Computed values

N on O's site in amorphous InGaZnO4, at an O site originally bonded to Ga at 1.88 Å, Zn at 2.06 Å, Ga at 2.15 Å, In at 2.18 Å by HISS (remark: a learned potential made the glass; not checked against measurements, and a related check on crystals missed; a single hole may be bound too weakly; one site in one model; may include the glass's own relaxation; includes a lasting rearrangement of the glass) -> transition level below conduction band (+1/0) 1.60 eV, transition level above valence band (+1/0) 1.66 eV